Task: estimate the isotropic Eliashberg theory in r2SCAN result for OsPb₂Zr₆ [P6̄2m].
Answer: Tc obtained from the isotropic Eliashberg equations with the r²SCAN functional 7.8 K

Task: estimate the isotropic Eliashberg theory in r2SCAN result for OsRe₂Si₂ [I4/mmm].
Answer: Tc obtained from the isotropic Eliashberg equations with the r²SCAN functional 0.4 K